Simulation summary

Si(111), with one OH on each top Si atom, etch step (*Si)3Si(OH) + H2O(g) + H2O(g) → (*Si)2Si(OH)2 + *SiH + H2O(g) (H2O breaking the Si-Si back bond, with a second H2O as the proton's relay), 1.15 nm² cell | HSE06-D3(BJ)//r²SCAN+rVV10 with a ωB97M-V cluster correction (remark: not checked against measurements; a better way to the gas may need less) | desorption energy of the gas-phase product: 0.73 eV